DFT results

Formula  Symmetry  Case  Method  Remark  Result
a single H adatom on bare Si(100), with buckled dimers (p(2×2))  -  -  transition-state theory on PBEsol with r2SCAN+rVV10's prefactor  the same calculation in r2SCAN+rVV10 missed its lab check on barriers; the search for paths was incomplete; the prefactor is assumed, and may be tenfold off  jump rate per path in the next-easiest direction after the easiest at 25 °C 1.5e-16 s⁻¹; jump rate per path in the next-easiest direction after the easiest at 100 °C 1e-10 s⁻¹; jump rate per path in the next-easiest direction after the easiest at 250 °C 0.00046 s⁻¹; jump rate per path in the next-easiest direction after the easiest at 400 °C 2.3 s⁻¹
substitution step from [MoO(OH)4]⁻ to [MoOF(OH)3]⁻ in water (HF consumed, H2O released)  -  -  r2SCAN-D4/SMD//B3LYP-D4 with 12 explicit outer waters  not checked against measurements, and ωB97M-V/SMD's mean absolute error on binding constants is 1.8 log units  log K at 25 °C 0.7
gaseous AlH(OiPr)  -  name: hydrido(isopropoxo)aluminium  r2SCAN-D4//ωB97X-D3(BJ)  not checked against measurements  vertical ionization potential 7.70 eV; AIE 6.83 eV; EA_v 0.67 eV; adiabatic electron affinity (AEA) 1.02 eV; anion vertical detachment energy 1.35 eV
bare Ru(0001) slab  -  reaction Si(nPr)Cl3 → SiC3H7Cl* + Cl* + Cl* (in which further bonds part too; Si(nPr)Cl3 = trichloro(propyl)silane), 10 Pa gas pressure, 1.01 nm² cell  transition-state theory on r2SCAN+rVV10  this method missed its lab check on sticking probabilities  Arrhenius activation energy E_a with the adsorbed state as initial state, T = 250 °C 0.35 eV; log10 of the prefactor of the reaction from the adsorbed state in s⁻¹ at 250 °C 12.4; common logarithm of the forward reaction rate coefficient (per second, from the adsorbed state) at 250 °C 9.0; log10 of the probability of reaction per gas-surface collision at 250 °C 0.0
cubic titanium(IV) bromide  -  -  RPBE//rev-vdW-DF2  not checked against measurements  harmonic ΔG of formation from Ti(s) + Br2(g) at 200 °C and 1 bar Br2 -0.960 eV/atom; harmonic ΔG of formation from Ti(s) + Br2(g) at 300 °C and 1 bar Br2 -0.905 eV/atom; harmonic ΔG of formation from Ti(s) + Br2(g) at 400 °C and 1 bar Br2 -0.851 eV/atom
amorphous InGaZnO4 (cooled at 3 K/ps)  -  O atom (of a hydroxyl; neighbours In at 2.08 Å (which has 6 O), In at 2.16 Å (5 O); H at 0.981 Å; 0.98 Å from the defect) at interstitial H (charge -1; as a hydroxyl; nearest metals Ga at 2.4 Å, Ga at 2.4 Å, In at 2.6 Å, In at 2.7 Å and In at 2.9 Å)  HSE06 ΔSCF on r2SCAN geometries  a learned potential made the glass; metals trap two of the electrons, and in HSE06 such forms are almost never as stable as charge +1; without the cell's charged background, about 0.2 eV higher per unit of positive charge  core-electron binding energy shift ΔCEBE of O 1s from the O mean in the defect-free film 0.84 eV
LaF3(0001) surface  -  reaction La* + 3 F* + 3 HNMe2(g) → La vacancy + La(NMe2)3(g) + 3 HF(g) at a top La atom (originally bonded to 9 F), 1.33 nm² surface cell  r2SCAN+rVV10  this method missed its lab check on which materials etch  overall reaction energy per atom removed 10.87 eV
wurtzite AlN co-doped with Ca (8.33% of cation sites) and Zr (8.33% of cation sites)  -  (0001)-oriented film at +1% biaxial strain, single Al40Ca4Zr4N48 special quasirandom structure, monodomain  r2SCAN+rVV10  -  clamped-ion term e33^(0) -0.43 C/m²; internal-strain contribution to the piezoelectric constant e33 2.40 C/m²; elastic stiffness coefficient C33, clamped-ion contribution 401 GPa
rutile cell of 8 TiO2 formula units in which 1 Ga and 1 Sb occupy Ti sites  -  most stable configuration found, fully relaxed cell, orthorhombic Imm2, parent rutile axes with a ≤ b, monodomain, constant strain, T = 0 K  DFT (LDA)  the same calculation in r2SCAN+rVV10 missed its lab check; undoped rutile TiO2 comes out much too soft  ε_r along b between E = −1 and +1 MV/cm 101; change in polarization along b on applying 1 MV/cm 8.83 μC/cm²; dielectric energy density at an applied field of 1 MV/cm in the b direction 4.23 J/cm³
amorphous SiO2 with 4.1×10¹⁴ OH/cm²  -  reaction O-H* + Ru(dmpd)2 → O-Ru(dmpd)* + Hdmpd (Ru(dmpd)2 = bis(2,4-dimethylpentadienyl)ruthenium) at a full inhibitor layer of (dimethylamino)trimethylsilane (bound by SiMe3(NMe2) + H* → SiC3H9* + C2H7N; 2.8 per nm²), less one molecule per cell,, 1.45 nm² supercell  HSE06-D3(BJ)//r2SCAN+rVV10  not checked against measurements; one patch of a glass that a learned potential made; the slab has a lower form  apparent activation energy relative to the separated reactants 0.73 eV; activation energy from the adsorbed state 1.55 eV; transition-state energy difference between the inhibited and uninhibited surfaces (inhibited − uninhibited, each at its best site) 0.55 eV; reaction energy with the products still adsorbed, referenced to the separated reactants 0.39 eV; reaction energy including product desorption, relative to the separated reactants 0.92 eV
a-In–Ga–Zn–O with cation ratio In:Ga:Zn = 4:1:1  -  O atom (bonded to 3 In and 1 Zn; 3.10 Å from the defect) at interstitial H (charge -1; as H on metal; nearest metals In at 1.9 Å, In at 2.2 Å, In at 2.5 Å, In at 2.6 Å and Zn at 3.2 Å)  LAK on r2SCAN geometries  such values missed their lab check; a learned potential made the glass; usually not the lowest form at this charge; includes a lasting rearrangement of the glass; the sign means little, as η is near 1  ¹⁷O quadrupolar coupling constant C_Q 1.73 MHz
orthorhombic tritantalum pentanitride  -  interstitial Mo atom (Mo_i), Mo chemical potential of -0.08 eV relative to its elemental reference  r2SCAN with HSE06 band edges  a lower state may be missing; not checked against measurements  formation energy (charge +3, Fermi level at VBM) -3.39 eV; formation energy (charge +2, Fermi level at VBM) -1.99 eV; formation energy (charge +1, Fermi level at VBM) -0.09 eV; formation energy (charge 0, Fermi level at VBM) 1.77 eV
Os-rich APB on (1 1 1) with R = 1/2[1 -1 1] in CsCl-type OsAl  -  -  DFT-r2SCAN  not checked against measurements  APB formation energy per unit area, elemental Al as the reservoir 1.715 J m-2
gas-phase dissociation AsH(tBu) → As(tBu) + H  -  -  r2SCAN-D4//ωB97X-D3(BJ)  not checked against measurements  ΔE_diss(0 K) 2.91 eV
gaseous Mo(CO)(PF3)⁺  -  sextet, cation of: carbonyl(trifluorophosphine)molybdenum  ωB97X-D3(BJ)  a ground state's spin is unsure  zero-point vibrational energy (ZPVE) 0.480 eV; harmonic frequency of the softest vibrational mode 27 cm-1; maximum harmonic vibrational wavenumber 2305 cm-1
β-Ga2O3 (C2/m) with F on 1.67% of the O sites (9.5×10²⁰ cm⁻³)  -  periodic array of neutral dopants, site beside 3 Ga (1 of them tetrahedral), at the undoped r2SCAN lattice, site symmetry m, no spin-orbit coupling  TASK on r2SCAN geometries  not checked against measurements  computed E_g (undoped host) 4.059 eV
gas-phase DEA reaction IrO2F2 + e⁻ → IrO2F⁻ + F  -  -  ωB97M-V//ωB97X-D3(BJ)  not checked against measurements  thermodynamic threshold (T = 0 K) -0.65 eV
bare W(110) slab  -  reaction MoCp2H2 → MoH(C5H5)2* + H* (MoCp2H2 = bis(cyclopentadienyl)dihydridomolybdenum) at a full inhibitor layer of bis(dimethylamino)dimethylsilane (bound by SiMe2(NMe2)2 → SiC4H12N* + C2H6N*; 1.3 per nm²), less one molecule per cell,, 1.48 nm² supercell  rev-vdW-DF2//r2SCAN+rVV10  not checked against measurements  apparent activation energy relative to the separated reactants -3.66 eV; activation energy from the adsorbed state 0.41 eV; transition-state energy difference between the inhibited and uninhibited surfaces (inhibited − uninhibited, each at its best site) 0.81 eV; reaction energy with the products still adsorbed, referenced to the separated reactants -3.99 eV
amidinate ligand loss from Al(CH3CH(CH2)CH3)(Me-amd)* to give Al(CH3CH(CH2)CH3)* and Me-amd* on Al/Sc-terminated Al3Sc(111)  -  Me-amd: N,N'-dimethylacetamidinate  harmonic transition-state theory on RPBE//rev-vdW-DF2  DFT didn't follow the whole path  decadic logarithm of the forward rate coefficient in s⁻¹ at 200 °C 5.1; decadic logarithm of the forward rate coefficient in s⁻¹ at 300 °C 6.2; decadic logarithm of the forward rate coefficient in s⁻¹ at 400 °C 7.0; log10 of the reverse rate constant in s⁻¹ at 300 °C, per site at unit coverages 10.9
ferroelectric lithium metaniobate  -  Al substitutional on Nb (Al_Nb)  DFT-r2SCAN  this charge state isn't settled  d_NN(Al–O) at q = -2 1.88 angstrom; magnitude of the Al displacement from its lattice site for defect charge -2 0.06 angstrom
AlN2Ti  I41/amd  interstitial O atom (O_i), most stable site, O takes a site of N and pushes that atom out, O next to 2 Al and 3 Ti and 1 N, host N displaced off the lattice sites, O taken from H2O with release of H2  RPBE on rescaled r2SCAN geometries  not checked against measurements  energy of solution ΔE_sol (ZPE not included) 3.16 eV; ΔE_sol (with r2SCAN ZPE correction) 2.95 eV
initially bare m-HfO2(-111) after substitution of 5.3 O/nm² by 2 Br per O removed  -  1.31 nm² surface cell  HSE06//r2SCAN+rVV10  a rebuilt layer, which a real surface needn't reach  valence band edge of the slab, referenced to the vacuum level -7.80 eV; conduction band minimum of the slab relative to vacuum -3.88 eV
vapor-phase ZrCl4(PH3) splitting into neutral ZrCl4 and PH3 fragments  -  -  ωB97M-V//ωB97X-D3(BJ)  not checked against measurements  ΔE_diss(0 K) 0.38 eV
hydrogenated amorphous silicon nitride (a-SiN:H, 20 at.% H, Si44N62H26 supercell)  -  reaction Si-N + NH3 → Si-NH2 + H-N of one molecule with one Si-N bond, initial state with the molecule next to one typical site: 1.72 Å bond, target Si with 4 N neighbors, leaving N with 3 Si neighbors, angles to the bond 123° and 147°  r2SCAN+rVV10  the glass is a bond-switching model  internuclear distance r between the attacked silicon and the leaving nitrogen 1.71 angstrom; Si–N distance (attacked atom to the molecule's N) 6.03 angstrom; distance between the N of the molecule and the transferred H 1.02 angstrom; distance between the leaving N and the transferred H 5.79 angstrom